Calculated properties

At the PBEsol level, ScAl2InO6 (space group R3, No. 146) shows a polycrystalline shear modulus in the Voigt-Reuss-Hill approximation of 98.03 GPa, an aggregate Young's modulus Y (VRH) of 253.7 GPa, a single-crystal elastic constant C11 of 363.9 GPa, a single-crystal elastic constant C12 of 164.1 GPa, a single-crystal elastic constant C13 of 124.0 GPa and a single-crystal elastic constant C33 of 308.9 GPa. According to PBE, In_Al in PtCuAl4 (space group I422, No. 97) (6.25% In) has a lattice parameter a of 6.184 angstrom, a cell length c of 5.029 angstrom, an avg. dopant–NN distance (15 neighbors) of 3.073 angstrom and a volume change per atom of 1.765 %. According to PBE+D3(BJ), a nanosheet of MgSnO2I2 (space group Pmm2, No. 25) (1 layer) (remark: doubtful) has a work function of 5.83 eV. According to r2SCAN+D3(BJ), Cl_S (next to 3 Zr) in ZrPtS2Se2 (space group P3m1, No. 156) (1 in 8) has a lattice parameter a of 3.656 angstrom, a cell length c of 11.40 angstrom, an avg. dopant–NN distance (3 neighbors) of 2.675 angstrom and a volume change per atom of 0.180 %.